DFT results

rev-vdW-DF2//r2SCAN+rVV10 gives the reaction OMe* + MoOCl4 → Cl* + MoOCl3(OMe) on OCH3-functionalized α-cristobalite SiO2(101) (4.9 groups nm⁻²) (surface cell area 1.63 nm²) (remark: not checked against measurements) a ΔEr for forming the adsorbed products from the non-interacting reactants of -0.27 eV, an E(separated products) − E(separated reactants) of 0.05 eV and a desorption energy of the gaseous by-product of 0.31 eV. r2SCAN+rVV10 gives MoO2Cl2 adsorbed on a full inhibitor layer of 1-octanethiol (bound by OctSH → C8H17S* + ½ H2; 5.9 per nm²), less one molecule per cell, on clean molybdenum (110) surface (surface cell area 1.54 nm²) (remark: it binds more strongly between the inhibitors; the adsorbed precursor has a lower state, perhaps behind a barrier; the reference layer relaxed to a lower form) a shortest oxygen–hydrogen distance, from the molecule to an inhibitor of 2.48 Å, a precursor Mo height above the top non-hydrogen atom of the undisturbed layer of 1.3 Å and a Bader net charge of the adsorbate of -0.37 e. optB88-vdW//r2SCAN+rVV10 gives (tert-butylimido)tris(dimethylamido)tantalum adsorbed on a full inhibitor layer of aniline (bound by aniline → C6H6N* + ½ H2; 5.4 per nm²) on bare Cu(111) (1.48 nm² cell) (remark: not checked against measurements) a molecular adsorption energy, E(surface + molecule) − E(surface) − E(molecule) of -0.93 eV. transition-state theory on optB88-vdW//r2SCAN+rVV10 gives the reaction [CH3S]* + HfCl4 → Cl* + [CH3S]HfCl3 at a full inhibitor layer of methanethiol (bound by MeSH + OH* → CH3S* + H2O; 3.3 per nm²), less one molecule per cell, on amorphous HfO2 with 6.7 OH/nm² (10 Pa gas pressure, 1.19 nm² cell) (remark: not checked against measurements; in the adsorbed product the ligand only bridges to the surface; one patch of a glass that a learned potential made; with estimated vibrations) an Ea,des of the gaseous product at 250 °C (Arrhenius) of 1.55 eV and a log10 of the rate coefficient for desorption of the gaseous product in s⁻¹ at 250 °C of 4.2. transition-state theory on r2SCAN+rVV10 gives tetrakis(dimethylamido)hafnium adsorbed on a full inhibitor layer of 1-octanethiol (bound by OctSH → C8H17S* + ½ H2; 6.1 per nm²) on clean tungsten (110) surface (10 Pa gas pressure, 1.48 nm² cell) (remark: not checked against measurements; with estimated vibrations) a base-10 logarithm of the equilibrium fractional coverage of the intact adsorbate at 250 °C, without reactions of -11.2. HSE06-D3(BJ)//r2SCAN+rVV10 gives the reaction O-H* + HfCl4 → O-HfCl3* + HCl at a full inhibitor layer of aniline (bound by aniline + OH* → C6H6N* + H2O; 3.3 per nm²) on hydroxylated hexagonal La2O3(0001), with 10.0 OH per nm² (1.20 nm² cell) (remark: not checked against measurements; from a constrained structure, not a true saddle; the slab has a lower form; the surface has many forms, and lower ones may exist) an ETS relative to the separated reactants of 0.44 eV, an activation energy from the adsorbed state of 1.29 eV and an increase in TS energy caused by the inhibitor, relative to the uninhibited surface, each at its best site of 3.18 eV. transition-state theory on ωB97M-V//r2SCAN+rVV10 predicts that the reaction C8H11O2Si* + H* → C6H6 + C2H6O2Si* at a full inhibitor layer of trimethoxy(phenyl)silane (bound by SiPh(OMe)3 + H* → SiC8H11O2* + CH4O; 1.8 per nm²) on amorphous Al2O3 with 7.2 OH/nm² (surface cell area 1.11 nm²) (remark: r2SCAN+rVV10 missed its lab check on layers' densities and losses; one patch of a glass that a learned potential made; the slab has a lower form; with estimated vibrations) has a log10 of the site-normalised net rate (s⁻¹) at 150 °C, parallel reactions not considered of -4.4, a log10 of the site-normalised net rate (s⁻¹) at 250 °C, parallel reactions not considered of -1.2, a log10 of the site-normalised net rate (s⁻¹) at 350 °C, parallel reactions not considered of 1.1 and a log10 of the site-normalised net rate (s⁻¹) at 450 °C, parallel reactions not considered of 2.7. optB88-vdW//r2SCAN+rVV10 predicts that the reaction Ru(chd)(cymene·H)* + H2 → RuH(chd)* + cymene·H2 (with further changes of bonds) on amorphous WO3 with 4.1 OH per nm² (a model of tungsten's native oxide), carrying the product of O-H* + Ru(cymene)(chd) → O-Ru(chd)(cymene·H)* (surface cell area 1.46 nm²) (remark: not checked against measurements; one patch of a glass that a learned potential made; other bonds change too) has a ΔEr for forming the adsorbed products from the non-interacting reactants of -0.21 eV, an E(separated products) − E(separated reactants) of 1.44 eV and a desorption energy of the gaseous by-product of 1.65 eV.